DFT results

| Compound | Symmetry | System | Functional | Density of states within about 0.2 eV of the Fermi level [states/eV per atom] |
|---|---|---|---|---|
| ZnAuSb | P63mc | +3% biaxial strain in the (0001) plane | rMS-RPBEl | 0.304 |
| LaPtBiO | P4/nmm | - | LAK | 0.412 |